r2SCAN predicts that monoclinic GdS2 (P2_1/c) has an electron effective mass me* along the c direction of 0.36 m0, an electron effective mass along the b axis of 0.37 m0 and a me* along a of 0.61 m0.
r2SCAN predicts that tetragonal CrCoZn2 (P4mm) has a mean Cr spin magnetic moment including the spin polarization it induces of 2.82 μB and a mean Co spin magnetic moment including the spin polarization it induces of 1.19 μB.
r²SCAN+rVV10 predicts that trigonal Ce2H2BrCl3 (P3m1) has a bulk/shear modulus ratio of 1.56, a longitudinal sound velocity vL of 3.42 km/s, a shear wave velocity of 2.01 km/s, an average speed of sound of 2.23 km/s, a Debye characteristic temperature of 235 K and a minimum lattice contribution to the thermal conductivity of 0.52 W/(m K).
r2SCAN gives hexagonal Nb2RuZn3 (P6_3/mmc) a Nb 4d orbital occupancy per atom of 4.5, a Nb 4d-band center vs. EF (occupied states) of -1.87 eV, a Ru 4d orbital occupancy per atom of 7.6, a Ru 4d-band center vs. EF (occupied states) of -2.38 eV, a Zn 3d orbital occupancy per atom of 9.9 and a Zn 3d-band center vs. EF (occupied states) of -7.32 eV.